First-principles data

At the r2SCAN+rVV10 level, Y$_3$InSe$_6$ in Cmc2$_1$, No. 36 shows a mean Bader charge (Y) of 1.97 e, a mean Bader charge (In) of 1.13 e and a mean Bader charge (Se) of -1.17 e.

At the r²SCAN level, Mg$_3$AuGa in C2/m, No. 12 shows a plasma frequency of 6.00 eV, a rms Fermi velocity of 9.18 ×10⁵ m/s, a resistivity times mean free path of 13.6 ×10⁻¹⁶ Ω m², a lowest plasma frequency of 4.46 eV, a highest plasma frequency of 7.07 eV and a resistivity times mean free path along best axis of 10.7 ×10⁻¹⁶ Ω m².